Computed values

Formula	Symmetry	System	Functional	Remark	Result
HgTe	-	(110) film, about 7 Å thick, with Se for the outermost Te	HSE06@PBE	-	calculated minimum direct band gap 0.985 eV
ZrTi2	P6/mmm	(10-10) facet, 8.1 Å film	GGA-PBE	-	work function Φ 3.53 eV
hcp Hf	-	H_i^{×} defect, 36-atom cell, from the pure elements	GGA-PBE	-	defect formation enthalpy ΔH_f -0.33 eV
TiCoSi	Pnma	(001) facet, 13.8 Å film	DFT-LDA	doubtful: it includes the strain energy of another functional's geometry	surface energy γ 3.09 J m⁻²
HfSnO4	Cmmm	-	HSE06@PBE	-	calculated energy gap 4.16 eV
La2ScAlO6	R-3	-	GGA-PBEsol	-	static dielectric constant ε_0 34.0
cubic Laves phase ZrMo2	-	Mo_Zr^{×} defect, 24-atom cell	DFT-LDA	-	DOS within ~0.4 eV of E_F 0.706 states/eV per atom
Pb2SeTe	R-3m	(11-20) surface, 8.9 Å film	LAK	doubtful: it includes the strain energy of another functional's geometry	surface energy γ 0.21 J m⁻²